First-principles data

r2SCAN meta-GGA gives a neutral Te antisite on the In site (Te(In)) in InAgTe₂ (R3̄m) (simulation box of 28 atoms) a density of states within about 0.4 eV of the Fermi level of 0.387 states/eV per atom. GGA-PBEsol predicts that TaNiSi (F-43m) has a density of states within about 0.4 eV of the Fermi level of 0.684 states/eV per atom. PBE+D3(BJ) predicts that a neutral Se antisite on the Te site (Se(Te)) (next to 3 Mo) in MoTiSe₂Te₂ (P3m1) (simulation box of 24 atoms) has a density of states within about 0.4 eV of the Fermi level of 0.456 states/eV per atom. r2SCAN meta-GGA predicts that a neutral Ti interstitial (Tiᵢ) in Mo₃Ti₃C₂P₄ (P3̄m1) (simulation box of 48 atoms) has a density of states within about 0.4 eV of the Fermi level of 0.399 states/eV per atom. PBE+D3(BJ) predicts that WNbS₄ (P6̄m2) (remark: doubtful: the average over energy may be far from the value at the Fermi level itself, and can even change the other way) has a density of states within about 0.4 eV of the Fermi level of 0.360 states/eV per atom. r2SCAN meta-GGA predicts that Zr substituting for Ta in AgTaS3 (Cmcm) (1 in 6) (remark: doubtful) has a density of states within about 0.4 eV of the Fermi level of 0.139 states/eV per atom. WC predicts that PbSn₂Si₂Ge₅ (C2) has a density of states within about 0.4 eV of the Fermi level of 0.052 states/eV per atom. GGA-PBEsol gives YRu3B2 (P6/mmm) a density of states within about 0.4 eV of the Fermi level of 0.673 states/eV per atom. GGA-PBE predicts that an In atom occupying a Si lattice site (In(Si)) (next to 1 Nb, 5 Si, 1 Ta and 3 Ti) in TiNbTaSi₆ (P2) (on 1 of 24 sublattice sites) has a density of states within about 0.4 eV of the Fermi level of 0.293 states/eV per atom. r2SCAN meta-GGA predicts that a Cu atom occupying a Zn lattice site (Cu(Zn)) in ZnPtY (I4mm) (20% Cu doping) has a density of states within about 0.4 eV of the Fermi level of 0.354 states/eV per atom. GGA-PBE predicts that PbGe (F-43m) has a density of states within about 0.4 eV of the Fermi level of 0.204 states/eV per atom. GGA-PBE gives a neutral C vacancy defect (Vac(C)) in B1 TaC (simulation box of 32 atoms) a density of states within about 0.4 eV of the Fermi level of 0.333 states/eV per atom. GGA-PBEsol predicts that an O atom occupying a N lattice site (O(N)) in MoVN₂ (P3̄m1) (on 1 of 18 sublattice sites) has a density of states within about 0.4 eV of the Fermi level of 0.474 states/eV per atom. r2SCAN meta-GGA predicts that a neutral Zr vacancy in Hf3ZrN4 (P4/mmm) (32-atom cell) has a density of states within about 0.4 eV of the Fermi level of 0.248 states/eV per atom. rev-vdW-DF2 predicts that a P atom occupying a Se lattice site (P(Se)) (next to 3 W) in WTaS₃Se (P3m1) (on 1 of 6 sublattice sites) has a density of states within about 0.4 eV of the Fermi level of 0.457 states/eV per atom. PBE+D3(BJ) predicts that CuLi₂S₂ (P4̄m2) (at a (001) biaxial strain of -1.5%, indices referred to the ordered structure's axes) has a density of states within about 0.4 eV of the Fermi level of 0.482 states/eV per atom.